Within HSE06, a Se_Te center in Sn₂STe in Pmc2₁ (1 of 8 replaced) is found to have a substitution energy E_sub of -0.40 eV.